Computed values

crystal & case & functional & remark & result \\
\hline
methylated amorphous SiO2 (a model of SiOCH), with 2.8 Si-CH3 and 1.4 OH per nm², carrying the product of Mo(CO)6 → Mo(CO)5* + CO & reaction Mo(CO)5* + H2 → Mo(CO)4(H2)* + CO, 1.45 nm² supercell & rev-vdW-DF2//r²SCAN+rVV10 & not checked against measurements; one patch of a glass that a learned potential made; the ligand could probably leave far faster unaided; the slab may have a lower form & reaction barrier from the adsorbed state 1.39 eV; transition-state energy referenced to the reactants at infinite separation 1.29 eV \\
clean (0001) surface of ruthenium & reaction Hf(MeCp)2Me2 → C14H19Hf* + H* (by C-H scission; Hf(MeCp)2Me2 = dimethylbis(methylcyclopentadienyl)hafnium), 1.57 nm² supercell & r²SCAN+rVV10 & - & net Bader charge of the reacting Ru atom at the TS 0.09 e; net Bader charge of the reacting C atom at the TS -0.33 e; net Bader charge of the reacting H atom at the TS -0.04 e \\
clean (110) surface of molybdenum & reaction C6H5* + H2 → C6H6 + H* at a full inhibitor layer of C6H6 (bound by C6H6 → C6H5* + ½ H2; 2.6 per nm²), 1.54 nm² supercell & optB88-vdW//r²SCAN+rVV10 & r2SCAN+rVV10 missed its lab check on layers' densities and losses; a lower path may exist & reaction barrier from the adsorbed state 0.60 eV; transition-state energy referenced to the reactants at infinite separation 0.50 eV; largest barrier from any local minimum along the path 0.94 eV \\
hydroxylated monoclinic HfO2(-111), with 2.3 terminal OH and 2.3 bridging OH per nm² & reaction O-H* + MoCl5 → O-MoCl4* + HCl at a full inhibitor layer of (dimethylamino)trimethylsilane (bound by SiMe3(NMe2) + H* → SiC3H9* + C2H7N; 3.1 per nm²), less one molecule per cell,, 1.31 nm² cell & HSE06-D3(BJ)//r²SCAN+rVV10 & not checked against measurements; the reference layer relaxed to a lower form & net reaction energy with reactants and products at infinite separation -0.47 eV \\
clean TiN (100) facet & reaction Ru(EtCp)(NC4H4) → C11H12NRu* + H* (by C-H scission, on the surface's metal atoms; Ru(EtCp)(NC4H4) = (ethylcyclopentadienyl)(pyrrolyl)ruthenium) at a full inhibitor layer of aniline (bound by aniline → C6H6N* + ½ H2; 4.5 per nm²), 1.78 nm² supercell & r²SCAN+rVV10 & not checked against measurements; from a constrained structure, not a true saddle; the inhibitors move aside, over an unknown barrier & transition-state energy referenced to the reactants at infinite separation 4.15 eV; increase in TS energy caused by the inhibitor, relative to the uninhibited surface, each at its best site 4.67 eV \\
clean (110) surface of tungsten & reaction C6H9* + H2O → BuCCH + OH* at a full inhibitor layer of 1-hexyne (bound by BuCCH → C6H9* + ½ H2; 5.4 per nm²), 1.48 nm² slab cell, gas phase at 10 Pa & transition-state theory on rev-vdW-DF2//r²SCAN+rVV10 & r2SCAN+rVV10 missed its lab check on layers' densities and losses; the loss may only thin the layer; with estimated vibrations & log10 of the net turnover frequency in s⁻¹ at 150 °C, neglecting competing reactions -27.7; log10 of the net turnover frequency in s⁻¹ at 250 °C, neglecting competing reactions -18.6; log10 of the net turnover frequency in s⁻¹ at 350 °C, neglecting competing reactions -14.0; log10 of the net turnover frequency in s⁻¹ at 450 °C, neglecting competing reactions -11.0 \\
bare cubic TaN(100), distorted & tricarbonyl(cycloheptatriene)molybdenum adsorbed, 1.54 nm² cell & r²SCAN+rVV10 & a structure isn't fully relaxed; its electronic state is in doubt; the adsorbed molecule has a nearly broken bond; the ideal slab's distortion is peculiar to this cell & shortest distance from the molecule's O to the surface's Ta 2.07 Å; shortest distance from the molecule's C to the surface's Ta 2.23 Å; maximum Mo-C bond strain in the molecule on adsorption 29 %; Bader charge of the adsorbate -1.98 e \\
bare Cu(110) & tricarbonyl(trimethylenemethane)ruthenium adsorbed, 1.08 nm² cell & transition-state theory on optB88-vdW//r²SCAN+rVV10 & not checked against measurements; the adsorbed molecule has a nearly broken bond & activation energy for molecular desorption from the Arrhenius equation at 250 °C 2.06 eV; decadic logarithm of the molecular desorption rate constant in s⁻¹ at 150 °C -5.9; decadic logarithm of the molecular desorption rate constant in s⁻¹ at 250 °C -1.2; decadic logarithm of the molecular desorption rate constant in s⁻¹ at 350 °C 2.0; decadic logarithm of the molecular desorption rate constant in s⁻¹ at 450 °C 4.3 \\
amorphous Si3N4 with 4.3 NH2 and 4.3 NH per 100 Å² of surface & reaction C11H19O2* + H2O → Hthd + OH* at a full inhibitor layer of 2,2,6,6-tetramethyl-3,5-heptanedione (enol) (bound by Hthd + NH2* → C11H19O2* + NH3; 1.7 per nm²), 1.16 nm² supercell & ωB97M-V//r²SCAN+rVV10 & r2SCAN+rVV10 missed its lab check on layers' densities and losses; crowded by its periodic images; its edge-sharing tetrahedra may be unusually reactive; one patch of a glass that a learned potential made; the slab has a lower form & reaction barrier from the adsorbed state 1.14 eV \\
dimerized Si(100)-(2×1) slab bearing one NH2 per dimer along one side of the row and one H per dimer along the other & reaction Mo(CO)6 → Mo(CO)5* + CO, 1.18 nm² slab cell, gas phase at 10 Pa & transition-state theory on r²SCAN+rVV10 & this method missed its lab check on sticking probabilities & log10 of the net turnover frequency in s⁻¹ at 150 °C, neglecting competing reactions -11.2; log10 of the net turnover frequency in s⁻¹ at 250 °C, neglecting competing reactions -9.1; log10 of the net turnover frequency in s⁻¹ at 350 °C, neglecting competing reactions -7.6; log10 of the net turnover frequency in s⁻¹ at 450 °C, neglecting competing reactions -6.6 \\